Calculated properties

Crystal; Theory; Remark; Result
I4/mmm Ca4Sb2O(001) on F-43m ScPtSb(100); r²SCAN+rVV10 with HSE06 band edges; -; "valence band discontinuity ΔE_v (positive if higher in Ca4Sb2O) -1.27 eV; conduction band discontinuity ΔE_c (positive if higher in Ca4Sb2O) -0.681 eV"
amorphous Al0.5Sn0.5O1.5N0.17 on GaN; r²SCAN; a learned potential made the glass; gate insulator density ρ_ins 4.80 g/cm^3
Fdd2 Sr3As4(110) with a Pnma Sb2S3(100) overlayer; r²SCAN+rVV10 with HSE06 band edges; -; "valence band discontinuity ΔE_v (positive if higher in Sb2S3) -0.841 eV; conduction band discontinuity ΔE_c (positive if higher in Sb2S3) -0.187 eV"
TiNBr on MoS2; r²SCAN+rVV10 with HSE06 band edges; this method failed a lab check: barrier for holes; valence band discontinuity ΔE_v (positive if higher in MoS2) 0.729 eV